Calculated properties

adsorbed CH2OH splitting into adsorbed CH2 and OH on tetragonal MoSi2(110) with Mo/Si termination was studied in harmonic transition-state theory on RPBE//rev-vdW-DF2, where its log10 of the rate constant of the forward reaction in s⁻¹ at 200 °C equals 8.9, its log10 of the rate constant of the forward reaction in s⁻¹ at 300 °C equals 9.7, its log10 of the rate constant of the forward reaction in s⁻¹ at 400 °C equals 10.2 and its log10 of the reverse rate coefficient in s⁻¹ per surface site at 300 °C, for unit coverages of the reacting species equals -0.7.
the transition state for the gas-phase protolysis reaction InClI2 + HI → InI3 + HCl (on the singlet surface) was studied in ωB97X-D3(BJ), where its bond-forming H···Cl distance equals 1.74 Å and its forming-bond H-Cl Mayer BO equals 0.29.
Within DFT-HSE06, an N vacancy near the interface of pseudomorphic Al0.5Ga0.5N on GaN(0001) (GaN side of interface 2, the N-face (000-1) of GaN facing Al0.5Ga0.5N, 0.9 Å in, 1 Al and 3 Ga neighbours) (remark: one site in one model) is found to have a net spin moment of the cell at charge -1 of 0.00 μB and a shortest Ga-Ga distance across the vacancy in charge state -1 of 2.66 Å.
Co(acac)3 adsorbed on Co/Si-terminated CoSi(100) precovered with 1.3 acac per nm² (1.56 nm² cell, acac: acetylacetonate) was studied in rev-vdW-DF2, where its d_max(C-C) within the adsorbate equals 1.51 Å, its maximum Co-O bond length within the adsorbate equals 1.89 Å and its C-O bond length of the adsorbed species equals 1.28 Å.
Nickel-site bismuth (Bi(Ni)) in NiAl in Pm-3m, #221 (element-rich limits at μi = μi(pure element) or where a vacancy formation energy reaches zero, other compounds neglected) was studied in optB86b-vdW on r2SCAN geometries (remark: not checked against measurements; may not be converged with the cell's size), where its defect formation energy of dissolved Bi, Ni-rich chemical potentials, bulk Bi reference equals 5.25 eV and its defect formation energy of dissolved Bi, Al-rich chemical potentials, bulk Bi reference equals 4.19 eV.
a Ga vacancy near the interface of Si3N4 on the polar faces of Al0.25Ga0.75N (0.7 Å into the Al0.25Ga0.75N from interface 1, the metal face, (0001), of Al0.25Ga0.75N against Si3N4, at a site bonded to 4 N) was studied in TASK (remark: one site in one model; a metastable level in HSE06; the same calculation in HSE06 missed its lab check), where its ε(0/-1) − E_VBM, Al0.25Ga0.75N equals 1.13 eV.
CO on bare Si(111)-(2×2) featuring adatoms and rest atoms (intact molecule, surface coverage 0.65 nm^-2) was studied in r2SCAN+rVV10 (remark: at best metastable, as a reacted form is lower in r2SCAN+rVV10), where its shortest bond from adsorbate C to surface Si equals 1.88 Å and its largest change in carbon-oxygen bond length on adsorption equals 0.012 Å.
the reaction Cu(dmap)2* → Cu(CH3N(CH3)CH2CH(CH2)O)(dmap)* + H* on Al-terminated θ-CuAl2(001) precovered with 21.9 Cu per nm² (1.83 nm² cell, dmap: 1-dimethylamino-2-propoxide) was studied in r2SCAN+rVV10//rev-vdW-DF2 (remark: the same calculation in rev-vdW-DF2 missed its lab check on clean surfaces' barriers; the layer has a lower arrangement that the search missed; the surface itself rearranges; the layer is metastable; the clean surface was searched harder than the layer), where its TS energy shift, covered minus clean surface, gas-referenced equals 0.05 eV.
the oxidative attack of Br2 on the Ga–Sb bond of the GaCl2(H2O)–SbH2 cluster model of GaSb in water (3 more waters included explicitly, 1 mol dm⁻³ etchant, oxidation proceeds stepwise) was studied in LC-ωPBE-D3(BJ)/SMD//B3LYP-D4 (remark: this method missed its lab check; a deeper minimum may come first, from which it would be higher; rough, as its top isn't a saddle; the metal has fewer neighbors than in many solids, so may react far more easily than its film; the metal may hold too few waters; ωB97M-V's barriers on metals are below measured ones), where its effective activation Gibbs energy at 25 °C (maximum rise above the lowest preceding minimum, reactants included) equals 15.8 kJ mol⁻¹ and its common logarithm of the transition-state theory (TST) rate per bond per second in 1 molar etchant at 25 °C equals 10.0.
Within transition-state theory on HSE06-D3(BJ)//r2SCAN+rVV10 with a ωB97M-V cluster correction, the etch step (*O)3SiF + HCl(g) + H2O(g) → (*O)2SiClF + *OH + H2O(g) (HCl breaking the Si-O back bond, with H2O as the proton's relay) on (101) surface of α-cristobalite SiO2 with a single-silanol density of 4.9 nm⁻² (1.63 nm² surface cell) (remark: r2SCAN+rVV10 missed its lab check on barriers; a higher saddle may lie on the way; a proton is already shared or passed in the adsorbed state; the products lie above the transition state; this method's largest rise lies between other states) is found to have a log10 k (k in s⁻¹, reaction from the adsorbed state, 25 °C) of -17.8, a log10 k (k in s⁻¹, reaction from the adsorbed state, 250 °C) of -4.2 and a log10 k (k in s⁻¹, reaction from the adsorbed state, 600 °C) of 3.2.
Within RPBE at r2SCAN's lattice, oxygen-site carbon neighboring hafnium-site magnesium (C(O)–Mg(Hf)) in HfO2 in Pca21, #29 (charge state +4, 4-fold coordinated O site, C1 symmetry) is found to have an average distance between the defect C atom and 3 neighboring O atoms of 1.298 Å and an average distance between the defect Mg atom and 3 neighboring O atoms of 1.917 Å.
An In atom (bonded to 5 O; to 6 O without the defect; 2.25 Å from the defect) at an O vacancy with one H 2.9 Å away (charge -1; as H on metal; the missing O was bonded to 1 In and 2 Ga; the metals nearest to the vacant site are Ga at 1.4 Å, Ga at 1.6 Å, In at 2.2 Å, Ga at 2.8 Å and Ga at 3.5 Å) in amorphous phase of In-Ga-Zn-O with 2:3:1 cation stoichiometry was studied in DFT-r2SCAN (remark: not checked against measurements; a learned potential made the glass; metals trap two of the electrons, and in HSE06 such forms are almost never as stable as charge +1; without the cell's charged background, about 0.2 eV higher per unit of positive charge; with the core hole its sign may differ), where its In 1s binding energy shift without final-state effects, relative to the In average in the defect-free film equals 0.69 eV and its In 1s binding energy shift without final-state effects, relative to the same atom in the absence of the defect equals 0.42 eV.